We ran r²SCAN+U on trigonal actinium nickel scandium oxide (Ac3Ni2ScO9) (space group P-3m1) and found that its ⟨q_Bader⟩(Ni) is 1.44 e, its ⟨q_Bader⟩(Sc) is 2.02 e, its ⟨q_Bader⟩(Ac) is 2.28 e and its ⟨q_Bader⟩(O) is -1.30 e.
We ran r²SCAN+rVV10 on tetragonal intermetallic BaCa3Pd (space group I4mm) and found that its ⟨q_Bader⟩(Ba) is 0.76 e, its ⟨q_Bader⟩(Ca) is 0.76 e and its ⟨q_Bader⟩(Pd) is -3.05 e.
When monoclinic ruthenium copper antimonide (RuCuSb6) (space group C2/m) is calculated with r²SCAN+rVV10, the ⟨q_Bader⟩(Ru) is -0.50 e, the ⟨q_Bader⟩(Cu) is -0.11 e and the ⟨q_Bader⟩(Sb) is 0.10 e.
We ran r2SCAN on La6RhIr3 (space group P21/m) and found that its ⟨q_Bader⟩(La) is 1.27 e, its ⟨q_Bader⟩(Rh) is -1.73 e and its ⟨q_Bader⟩(Ir) is -1.95 e.
We ran r2SCAN on tetragonal intermetallic Ti4Ag3 (space group I4/mmm) and found that its ⟨q_Bader⟩(Ag) is -0.65 e.
We ran r2SCAN on orthorhombic dysprosium osmium boride (DyOsB2) (space group Pnma) and found that its ⟨q_Bader⟩(Dy) is 1.57 e, its ⟨q_Bader⟩(Os) is -0.52 e and its ⟨q_Bader⟩(B) is -0.52 e.
We ran r2SCAN on tetragonal calcium palladium fluoride (CaPdF4) (space group I4/mcm) and found that its ⟨q_Bader⟩(Ca) is 1.71 e, its ⟨q_Bader⟩(Pd) is 1.17 e and its ⟨q_Bader⟩(F) is -0.72 e.
We ran r2SCAN on hexagonal intermetallic WOs3 (space group P6_3/mmc) and found that its ⟨q_Bader⟩(W) is 1.05 e and its ⟨q_Bader⟩(Os) is -0.35 e.
We ran r²SCAN+rVV10 on BaAu2Sb2 (space group P4/nmm) and found that its ⟨q_Bader⟩(Ba) is 1.34 e, its ⟨q_Bader⟩(Au) is -0.73 e and its ⟨q_Bader⟩(Sb) is 0.06 e.
When tetragonal intermetallic HfTa2Pd9 (space group I4/mmm) is calculated with r2SCAN, the ⟨q_Bader⟩(Hf) is 1.83 e, the ⟨q_Bader⟩(Ta) is 1.59 e and the ⟨q_Bader⟩(Pd) is -0.56 e.
We ran r²SCAN+rVV10 on monoclinic barium magnesium aluminum antimonide (Ba2MgAl2Sb4) (space group C2/m) and found that its ⟨q_Bader⟩(Ba) is 1.30 e, its ⟨q_Bader⟩(Mg) is 1.59 e, its ⟨q_Bader⟩(Al) is 1.67 e and its ⟨q_Bader⟩(Sb) is -1.88 e.
We ran r2SCAN on orthorhombic zirconium platinum nitride (Zr3PtN) (space group Cmcm) and found that its ⟨q_Bader⟩(Zr) is 1.49 e, its ⟨q_Bader⟩(Pt) is -2.49 e and its ⟨q_Bader⟩(N) is -1.97 e.
When BaBi5 (space group Immm) is calculated with r²SCAN+rVV10, the ⟨q_Bader⟩(Ba) is 1.23 e and the ⟨q_Bader⟩(Bi) is -0.25 e.
We ran r2SCAN on tetragonal intermetallic LaZrTiIr2 (space group I-4m2) and found that its ⟨q_Bader⟩(La) is 1.48 e, its ⟨q_Bader⟩(Zr) is 1.44 e, its ⟨q_Bader⟩(Ti) is 1.32 e and its ⟨q_Bader⟩(Ir) is -2.12 e.
When orthorhombic intermetallic RhAl6 (space group Cmcm) is calculated with r2SCAN, the ⟨q_Bader⟩(Rh) is -4.82 e and the ⟨q_Bader⟩(Al) is 0.80 e.
When La2Pt4P3 (space group I-4m2) is calculated with r2SCAN, the ⟨q_Bader⟩(La) is 1.70 e, the ⟨q_Bader⟩(Pt) is -0.61 e and the ⟨q_Bader⟩(P) is -0.31 e.
We ran r2SCAN on monoclinic barium gold oxide (Ba6Au2O) (space group P2_1/c) and found that its ⟨q_Bader⟩(Ba) is 0.89 e, its ⟨q_Bader⟩(Au) is -1.92 e and its ⟨q_Bader⟩(O) is -1.50 e.
When rhombohedral intermetallic La3ScAl8 (space group R3m) is calculated with r2SCAN, the ⟨q_Bader⟩(La) is 1.06 e, the ⟨q_Bader⟩(Sc) is 1.37 e and the ⟨q_Bader⟩(Al) is -0.57 e.
We ran r2SCAN on tetragonal intermetallic Mg2NiCu4Zn (space group P4/mmm) and found that its ⟨q_Bader⟩(Mg) is 1.59 e, its ⟨q_Bader⟩(Ni) is -0.54 e, its ⟨q_Bader⟩(Cu) is -0.58 e and its ⟨q_Bader⟩(Zn) is -0.32 e.
When tetragonal intermetallic Nb5VIr2 (space group P-4m2) is calculated with r2SCAN, the ⟨q_Bader⟩(Nb) is 0.76 e, the ⟨q_Bader⟩(V) is 0.78 e and the ⟨q_Bader⟩(Ir) is -2.29 e.
We ran r2SCAN on CaZrFe2Si2C (space group Cm) and found that its ⟨q_Bader⟩(Ca) is 1.35 e, its ⟨q_Bader⟩(Zr) is 1.71 e, its ⟨q_Bader⟩(Fe) is -0.12 e, its ⟨q_Bader⟩(Si) is -0.67 e and its ⟨q_Bader⟩(C) is -1.48 e.
When trigonal AgAsO6W (space group P-31c) is calculated with r2SCAN, the ⟨q_Bader⟩(Ag) is 0.82 e, the ⟨q_Bader⟩(W) is 3.11 e, the ⟨q_Bader⟩(As) is 2.86 e and the ⟨q_Bader⟩(O) is -1.13 e.
When tetragonal intermetallic Cr2Pd9Sn (space group P4/mmm) is calculated with r2SCAN, the ⟨q_Bader⟩(Cr) is 1.02 e, the ⟨q_Bader⟩(Pd) is -0.33 e and the ⟨q_Bader⟩(Sn) is 0.89 e.
When tetragonal barium tellurate (BaTeO4) (space group I4_1/a) is calculated with r2SCAN, the ⟨q_Bader⟩(Ba) is 1.69 e, the ⟨q_Bader⟩(Te) is 3.21 e and the ⟨q_Bader⟩(O) is -1.23 e.
We ran r2SCAN on orthorhombic strontium calcium tin oxide (SrCaSn2O6) (space group Pmc2_1) and found that its ⟨q_Bader⟩(Sr) is 1.61 e, its ⟨q_Bader⟩(Ca) is 1.62 e, its ⟨q_Bader⟩(Sn) is 2.57 e and its ⟨q_Bader⟩(O) is -1.40 e.
We ran r2SCAN on orthorhombic hafnium copper boride (HfCuB) (space group Cmcm) and found that its ⟨q_Bader⟩(Hf) is 1.63 e, its ⟨q_Bader⟩(Cu) is -0.49 e and its ⟨q_Bader⟩(B) is -1.14 e.
We ran r²SCAN+U on triclinic B4FeLi4Mn3O12 (space group P1) and found that its ⟨q_Bader⟩(Li) is 0.90 e, its ⟨q_Bader⟩(Mn) is 1.52 e, its ⟨q_Bader⟩(Fe) is 1.46 e, its ⟨q_Bader⟩(B) is 2.41 e and its ⟨q_Bader⟩(O) is -1.60 e.
We ran r²SCAN+rVV10 on monoclinic As2BCsRb2 (space group C2/c) and found that its ⟨q_Bader⟩(Cs) is 0.73 e, its ⟨q_Bader⟩(Rb) is 0.77 e, its ⟨q_Bader⟩(B) is -0.28 e and its ⟨q_Bader⟩(As) is -0.99 e.
We ran r²SCAN+rVV10 on hexagonal C2FKO6Pb2 (space group P6_3/mmc) and found that its ⟨q_Bader⟩(K) is 0.88 e, its ⟨q_Bader⟩(Pb) is 1.51 e, its ⟨q_Bader⟩(C) is 2.33 e, its ⟨q_Bader⟩(O) is -1.30 e and its ⟨q_Bader⟩(F) is -0.79 e.
We ran r2SCAN on orthorhombic manganese ruthenium silicide (Mn2RuSi) (space group Pmm2) and found that its ⟨q_Bader⟩(Mn) is 0.44 e, its ⟨q_Bader⟩(Ru) is -0.87 e and its ⟨q_Bader⟩(Si) is -0.01 e.
We ran r2SCAN on orthorhombic hafnium zirconium antimonide (Hf2ZrSb) (space group Cmcm) and found that its ⟨q_Bader⟩(Hf) is 0.42 e, its ⟨q_Bader⟩(Zr) is 0.99 e and its ⟨q_Bader⟩(Sb) is -1.82 e.
When triclinic C10H20MnO12 (space group P-1) is calculated with r²SCAN+U+rVV10, the ⟨q_Bader⟩(Mn) is 1.61 e, the ⟨q_Bader⟩(H) is 0.42 e, the ⟨q_Bader⟩(C) is 0.52 e and the ⟨q_Bader⟩(O) is -1.26 e.